Simulation summary

Compound, Space group, Case, Functional, Remark, Result, experimental value
chalcopyrite CdSnAs2, I-42d, -, HSE06, -, computed band-gap energy 0.2 eV, "band gap 0.26 eV (chalcopyrite, 298 K)"
Sr2MgAg2, C2/c, -, revTPSS, -, magnetic moment 0.0 Bohr magnetons per atom, -
Dy5SnSe4, I4/m, -, r2SCAN+rVV10, -, theoretical density 8.42 g/cm3; decomposition energy (negative if stable) -1 meV atom⁻¹; electronic density of states at the Fermi level N(EF) 0.36 per eV per atom, -
La5In2Ge, I4/mcm, -, r2SCAN, -, E_form -0.6 eV atom⁻¹, -
Zr2TaB6, P6/mmm, (21-31)-oriented surface, r2SCAN, -, WF 3.9 eV, -
BiScO4, P2/c, -, r2SCANh, -, average volume per atom 12 Å3/atom, -
SnSe5, C2/m, calcium in an interstitial position (Ca_i), "the study of a defect (r2SCAN+rVV10, against HSE06's band edges)", -, "defect formation energy E_f (EF at midgap, most favorable chemical potentials) 0.64 eV; energy to form the interstitial from its elemental reservoir at a mid-gap Fermi level -4.03 eV", -
Sr4CuFe3O12, Im-3m, -, r2SCAN+U, -, modulus of elasticity in shear 87 GPa; tensile modulus 218 GPa, -
Ga4Al2O9, C2/m, -, HSE06, -, E_form -2.4 eV atom⁻¹, -
Ba2CdTeO6, Fm-3m, -, r2SCAN+rVV10, -, magnetic moment 0.0 Bohr magnetons per atom, -
Zr3SnN, Cmcm, (010) surface, r2SCAN, -, surface formation energy 1.7 J/m², -
TaNi5Zn2, I4/mmm, (001)-oriented surface, the study of adsorption in HSE06+D4 (starting from r2SCAN's structures), -, H adsorption energy (HSE06+D4) -0.69 eV; ΔE_ads(CO) at the HSE06-D4 level -1.89 eV; HSE06-D4 adsorption energy of H relative to that of CO 1.21 eV, -
Mg6GaGe2, P-62m, (10-11)-oriented surface, r2SCAN, -, surface formation energy 0.8 J/m², -
Gd2AgO4, Cmce, -, r2SCAN, -, elongation of the Wulff shape 1.02; particle flatness (Wulff model) 1.21; dominant facet family's share of the equilibrium crystal shape (ECS) area 70 %; average surface energy of the equilibrium crystal shape 1.06 J/m²; nanoparticle formation energy (size 5 nm) -2.595 eV atom⁻¹; particle sphericity from the Wulff construction 0.911, -
claudetite II (As2O3), P21/c, -, r2SCAN+U, -, E_form -1.4 eV atom⁻¹, "formation enthalpy -313 kcal/mol for As4O6 (monoclinic, 298 K)"
ScAl26P27, F-43m, -, B3LYP, -, magnetic moment 0.0 Bohr magnetons per atom, -
Sc6Os7Al16, Fm-3m, -, r2SCAN, -, E_form -0.7 eV atom⁻¹, -
PrAgZnAs2, P3m1, -, HSE06, 4f levels left out, computed direct gap Eg^dir 0.60 eV; computed band gap in the presence of spin-orbit coupling 0.47 eV, -
Sn3WO6, C2/c, "neutral vacancy on the oxygen sublattice (V_O), O-rich", r2SCAN, -, defect formation energy 4.3 eV, -
HgBeS2, I-42d, -, HSE06, -, computed direct gap Eg^dir 2.49 eV, -
Li3Mg5PbBi3, R3m, -, r2SCAN, -, modulus of elasticity in shear 26 GPa; tensile modulus 64 GPa, -
SrMn2As2, I4/mmm, hydrogen in an interstitial position (H_i), r2SCAN, -, interstitial hydrogen binding energy -0.82 eV; lattice volume expansion due to a single hydrogen interstitial 1.0 Å^3; total magnetic moment of the cell with one extra H atom relative to the pristine cell 1 μ_B, -
K2Pb2O3, I213, -, an optimally tuned hybrid with spin-orbit coupling, -, computed band-gap energy 2.1 eV, -
defect chalcopyrite ZnGa2Se4, -, -, HSE06, -, magnetic moment 0.0 Bohr magnetons per atom, -